Li$_2$B$_2$S$_5$ in Cmcm, #63 / Boltzmann equation in r2SCAN / share of the lattice thermal conductivity that is tunnelling between modes at 300 K by the Boltzmann equation in r2SCAN 9.00 % / ratio of the best direction's lattice thermal conductivity to the worst's at 300 K by the Boltzmann equation in r2SCAN 1.47 / lattice thermal conductivity in its worst direction at 300 K by the Boltzmann equation in r2SCAN 1.75 W/(m K) / mean width of the phonons, as a share of their frequency, at 300 K by the Boltzmann equation in r2SCAN 3.10 % / mean lattice thermal conductivity in r2SCAN at 300 K 2.28 W/(m K)
In$_5$AgLa in P4/mmm, #123 / r2SCAN / spread of the superconducting gap over the Fermi surface in r2SCAN, with any correction for spin-orbit coupling 44 % / London penetration depth without defects in r2SCAN, with any correction for spin-orbit coupling 45 nm / coherence length without defects in r2SCAN, with any correction for spin-orbit coupling 657 nm / product of λ and the phonons' mean square energy 53 meV² / logarithmic mean energy of the phonons that couple in r2SCAN, with any correction for spin-orbit coupling 7.7 meV
Ba3ZnTa2O9 in P-3m1 / r2SCANh / calculated band gap 4.84 eV
Bi$_3$Te$_4$ in R$\bar{3}$m, #166 / Ziman's formula (on r2SCAN's electron-phonon coupling, with PBEsol's spin-orbit correction) / rise of the phonon-limited resistivity with temperature at 300 K in r2SCAN, with any correction for spin-orbit coupling 0.338 % per K
VS in P6$_3$/mmc, #194 / r2SCAN / density 4.40 g/cm³ / energy above competing phases -95 meV/atom / cohesive energy 5.13 eV/atom; vs measured: density = 4.89 g/cm³ (hexagonal, theoretical density)
Zn$_3$HgSe$_4$ in P$\bar{4}$3m, #215 / HSE06 with spin-orbit coupling / excess of the least direct gap over the band gap by HSE06 with spin-orbit coupling 0.00 eV / narrowing of HSE06's band gap by spin-orbit coupling 0.14 eV
PtFeSbO$_6$ in P$\bar{3}$1c, #163 / r2SCAN+U / largest atomic moment 4.06 μB / magnetisation 0.00 T / lead of parallel spins over the best other order -18 meV per magnetic atom
BeGeAs$_2$ in I$\bar{4}$2d, #122, carriers: holes / HSE06 with spin-orbit coupling where it matters, at 300 K / density-of-states mass of the holes in HSE06 0.41 mₑ
Ga$_3$Fe$_5$Ge$_2$ in P4/mmm, #123, no spin / r2SCAN / volume 11.6 Å³/atom
In3MoO7 in P21 / r2SCAN+U / formation energy -1.88 eV/atom
Mn$_3$As$_2$O$_8$ in I$\bar{4}$, #82 / r2SCAN+U / formation energy -1.82 eV/atom; vs measured: Mn3As2O8 (phase not stated): formation enthalpy = -2366.3 kJ/mol, or -1.8865 eV/atom (single crystal, 298.15 K)
CaAg2Al3 in P6/mmm / r2SCAN / shear modulus 54 GPa / Young's modulus 133 GPa
A-site-ordered perovskite Cr$_4$Cu$_3$YO$_{12}$, temperature: 300 / Boltzmann equation in PET-OMat, on a structure that the potential relaxed and DFT didn't (remark: without scattering by spins) / mean lattice thermal conductivity at 300 K by the Boltzmann equation in a learned potential 5.90 W/(m K) / lattice thermal conductivity in its best direction at 300 K by the Boltzmann equation in a learned potential 5.90 W/(m K) / lattice thermal conductivity in its worst direction at 300 K by the Boltzmann equation in a learned potential 5.90 W/(m K) / ratio of the best direction's lattice thermal conductivity to the worst's at 300 K by the Boltzmann equation in a learned potential 1.00 / mean lattice thermal conductivity with one isotope of each element at 300 K by the Boltzmann equation in a learned potential 5.93 W/(m K) / lattice thermal conductivity along a at 300 K by the Boltzmann equation in a learned potential 5.90 W/(m K)
CdIn2Pb3 in Cmmm / r2SCAN, with independent particles / film's extinction coefficient k at 248 nm 2.47 / film's refractive index n at 248 nm 0.38
PrPtSn in P-62m / r2SCAN (remark: 4f moments left out) / net magnetic moment 0.00 μB/atom
Cu6CrO8 in Fm-3m / r2SCAN+U / lead of parallel spins over the best other order -33.7 meV per magnetic atom
(10$\bar{1}$)-oriented As$_2$OS$_2$ surface in P$\bar{1}$, #2 / r2SCAN+rVV10 / ionization energy 5.80 eV
In$_2$Ag$_3$Ba$_2$ in Cmcm, #63 / phonons alone in r2SCAN, at 300 K / mean free path of electrons at 300 K in r2SCAN 5.3 nm
La$_4$Sb$_3$S in P2/c, #13 / r2SCAN+rVV10, from the Fermi surface / mean plasma frequency 3.03 eV
AlTiIr$_2$ in I4/mmm, #139 / r2SCAN (remark: the magnetic order is undecided) / net magnetic moment 0.20 μB/atom
Pd2SbTe in P-6m2 / r2SCAN+rVV10 / volume 21.0 Å³/atom
Sn$_4$TeS$_3$ in Pm, #6 / phonons at Γ and the response to a field (r2SCAN+rVV10) / static permittivity, as AMSET was given it 32.7 / polar phonon's effective energy 24 meV
CrGaTeO$_6$ in P4$_2$nm, #102, temperature: 300 / PBEsol / share of the heat-carrying phonons' scattering that is by four-phonon collisions at 300 K by the Boltzmann equation in PBEsol 4.7 % / free path beyond which half of the heat is carried at 300 K by the Boltzmann equation in PBEsol 79.2 nm
YMnSi in Pnma / r2SCAN / net magnetic moment 0.00 μB/atom